- ordered Mg0.75Cd0.25 (Pm-3m, no. 221), +0.8% axial strain in the [001] direction: CHGNet 0.3.0 (machine-learned potential) volume per atom 22.1 Å³/atom
- Cd5Hg3S4Se4 (R3m): DFT (PBE) volume per atom 28.3 Å³/atom
- Al10MoNb (R-3, no. 148), -1% axial strain in the [0001] direction: DFT (PBEsol) volume per atom 15.5 Å³/atom
- LiBaTeF (P4/nmm, no. 129): DFT-LDA volume per atom 22.9 Å³/atom